interstitial hydrogen close to the interface of a HfO2/SiO2 bilayer on (001)-oriented Si0.75Ge0.25 biaxially strained to the Si lattice constant, 0.1 Å into the Si0.75Ge0.25 from interface 1, the upper (001) face of Si0.75Ge0.25 against SiO2, bonded to 1 Ge + 1 Si at charge +1, bonded to 1 Si at charge -1
functional: HSE06 hybrid DFT
remark: one site in one model; this method missed its lab check; includes rebonding
vertical CTL from q = 0 to q = -1 with respect to the Si0.75Ge0.25 VBM: 1.19 eV
relaxation energy after the vertical transition from charge 0 to -1: 0.49 eV
mass-weighted atomic displacement on charge capture or emission, ΔQ (0/-1): 7.4 amu^½ Å